Computed values

[transition-state theory on r²SCAN+rVV10] single Zn atom adsorbed on bare Ge(100) in the p(2×2) asymmetric-dimer reconstruction (remark: this method missed its lab check on barriers; a lower route may have been missed): rate per path of hopping in the second easiest direction (25 °C) = 0.55 s⁻¹, rate per path of hopping in the second easiest direction (100 °C) = 290 s⁻¹, rate per path of hopping in the second easiest direction (250 °C) = 360000 s⁻¹, rate per path of hopping in the second easiest direction (400 °C) = 1.9e+07 s⁻¹
[transition-state theory on rev-vdW-DF2 with r²SCAN+rVV10's prefactor] isolated Nb atom on pristine Pnma-NiSi(010) (b < a, c) (remark: the same calculation in r2SCAN+rVV10 missed its lab check on barriers; the adatom is only metastable, as it can enter the surface; probably depends on the cell's size; the thin slab distorts; the surface is metastable, as it has a lower form): rate per path of hopping in the second easiest direction (25 °C) = 6.6e-30 s⁻¹, rate per path of hopping in the second easiest direction (100 °C) = 1.9e-21 s⁻¹, rate per path of hopping in the second easiest direction (250 °C) = 8.7e-12 s⁻¹, rate per path of hopping in the second easiest direction (400 °C) = 2e-06 s⁻¹
[transition-state theory on rev-vdW-DF2 with r²SCAN+rVV10's prefactor] a single Cl adatom on bare wurtzite ZnO(10-10) (remark: the same calculation in r2SCAN+rVV10 missed its lab check on barriers): rate per path of hopping in the second easiest direction (25 °C) = 3.3e-06 s⁻¹, rate per path of hopping in the second easiest direction (100 °C) = 0.018 s⁻¹, rate per path of hopping in the second easiest direction (250 °C) = 330 s⁻¹, rate per path of hopping in the second easiest direction (400 °C) = 76000 s⁻¹
[transition-state theory on RPBE with r²SCAN+rVV10's prefactor] lone Mn adatom on 1.5% biaxially compressed Cu(110) (remark: not checked against measurements): rate per path of hopping in the second easiest direction (25 °C) = 0.00028 s⁻¹, rate per path of hopping in the second easiest direction (100 °C) = 0.48 s⁻¹, rate per path of hopping in the second easiest direction (250 °C) = 2400 s⁻¹, rate per path of hopping in the second easiest direction (400 °C) = 270000 s⁻¹